Zn8S5Se3 (R3m, no. 160), neutral selenium vacancy (site 3 of 3), 48-atom cell, from the pure elements by r2SCAN+D4 (remark: doubtful: it includes the strain energy of another functional's geometry) → formation energy 3.8 eV
SrCaCr2O8 (I-4m2, no. 119), neutral chromium vacancy (site 2 of 2), 36-atom cell, from the pure elements by vdW-DF-cx (remark: doubtful: it includes the strain energy of another functional's geometry) → formation energy 15.0 eV
In3BN4 (P-43m), neutral H interstitial, 64-atom cell, from the pure elements by r²SCAN → formation energy -0.5 eV
ScPt4Al3 (R-3m), neutral Pt-on-Sc antisite, 32-atom cell, from the pure elements by r²SCAN → formation energy 2.5 eV
Ag6GaAl (P4/mmm, no. 123), neutral antisite silver on the aluminum sublattice, 32-atom cell, from the pure elements by r²SCAN → formation energy 0.0 eV
HfZr2SnSe8 (P-3m1, no. 164), neutral hafnium vacancy, 48-atom cell, from the pure elements by r²SCAN (remark: doubtful: it includes the strain energy of another functional's geometry) → formation energy 6.9 eV
PtSiSb (Pbca, no. 61), neutral antisite platinum on the antimony sublattice, 24-atom cell, from the pure elements by LDA (remark: doubtful: it includes the strain energy of another functional's geometry) → formation energy 1.8 eV
Na2AgSbCl6 (R3, no. 146), neutral oxygen in an interstitial position, 40-atom cell, from the pure elements by r2SCAN+D4 → formation energy 0.8 eV